Simulation summary

MS0 run on (100)-oriented tetragonal In1 N3 Sc1 Y1 surface [P4/nmm], slab thickness = 9.9 Å finished: electron affinity (EA) = 2.96 eV
PBEsol run on Cd4SSe2Te [I-42m], (100) surface, 15.3 Å film (remark: doubtful: the cell's symmetry or starting geometry may have kept it from a lower structure) finished: electron affinity (EA) = 4.46 eV
HSE06 run on (100)-oriented tetragonal Ir1 O4 Rb4 surface [I4/m], slab thickness = 16.3 Å (remark: not the ground state) finished: electron affinity (EA) = 1.03 eV
HSE03 run on (11-20)-oriented rhombohedral ordered Ga₀.₅Al₀.₅As₀.₅Sb₀.₅ surface [R3m], slab thickness = 8.4 Å finished: electron affinity (EA) = 3.93 eV
r2SCAN run on MnHfF6 [R-3], (10-10) surface, 6.7 Å film finished: electron affinity (EA) = 3.12 eV
PBEsol+SOC run on (110)-oriented cubic Cl6 Cs2 Mn1 surface [Fm-3m], slab thickness = 3.6 Å finished: electron affinity (EA) = 4.90 eV
r2SCAN run on (100)-oriented monoclinic Cu1 O2 Rb1 surface [C2/c], slab thickness = 9.6 Å finished: electron affinity (EA) = 4.63 eV
HISS run on (001)-oriented monoclinic Be1 Li1 N1 surface [P2₁/c], slab thickness = 7.1 Å finished: electron affinity (EA) = 3.09 eV
LDA run on TlSe-type InGaTe2 [I4/mcm], (100) surface, 8.3 Å film finished: electron affinity (EA) = 4.95 eV
HSE06 run on (010)-oriented orthorhombic Ca1 O3 surface [Aea2], slab thickness = 9.1 Å finished: electron affinity (EA) = 1.20 eV
TPSS run on CdHgSSe [Pmn21], (100) surface, 10.6 Å film finished: electron affinity (EA) = 4.49 eV
HSE06 run on (100)-oriented tetragonal Ag2 Cd1 S4 Si1 surface [I-42m], slab thickness = 8.3 Å finished: electron affinity (EA) = 5.26 eV
r2SCAN run on rhombohedral Cl2 Ge1 Y2 [R-3m], freestanding sheet, number of layers: 3 finished: electron affinity (EA) = 4.03 eV
BEEF-vdW run on monoclinic Cl1 I2 Sc1 [C2/m], freestanding sheet, layer count 1 finished: electron affinity (EA) = 4.35 eV
r2SCAN run on (110)-oriented cubic Co1 Cs3 H6 surface [Fm-3m], slab thickness = 12.4 Å finished: electron affinity (EA) = 0.97 eV
PBEsol run on (010)-oriented monoclinic Pb1 S2 Sn1 surface [C2/m], slab thickness = 8.2 Å (remark: doubtful: the cells may differ in a second way, such as a distortion that only some of them made, so their differences needn't come from the stated change) finished: electron affinity (EA) = 3.51 eV
PBEsol run on (110)-oriented wolframite-type scandium orthoniobate surface, slab thickness = 7.3 Å finished: electron affinity (EA) = 3.74 eV
HSE06+D3 run on hexagonal C2 F1 K1 O6 Pb2 [P6₃/mmc], freestanding sheet, number of layers: 2 finished: electron affinity (EA) = 1.72 eV
r2SCAN+rVV10 run on (11-20)-oriented trigonal C1 Ge3 Si4 surface [P3m1], slab thickness = 3.7 Å finished: electron affinity (EA) = 4.42 eV
HSE06 run on (010)-oriented monoclinic ordered Cd₀.₂₅Zn₀.₇₅Te surface [Cm], slab thickness = 8.7 Å finished: electron affinity (EA) = 3.23 eV
BLYP run on tetragonal AlSb (aluminium antimonide) [P4₂/mnm], (100)-oriented surface, slab thickness = 11.2 Å finished: electron affinity (EA) = 4.38 eV [expt.: AlSb (zincblende, F-43m): electron affinity = 3.65 eV]
HSE06 run on rhombohedral SrTiO₃ (strontium titanium oxide) [R-3], (10-11)-oriented surface, slab thickness = 13.3 Å finished: electron affinity (EA) = 0.89 eV [expt.: SrTiO3 (Pm-3m): electron affinity = 3.9 eV]
HISS+SOC run on (100)-oriented tetragonal ordered In₀.₂Ga₀.₈As surface [I-4m2], slab thickness = 8.1 Å finished: electron affinity (EA) = 3.72 eV
r2SCAN run on monoclinic TiSiO₄ (titanium orthosilicate) [P2₁/c], (001)-oriented surface, slab thickness = 9.5 Å finished: electron affinity (EA) = 4.23 eV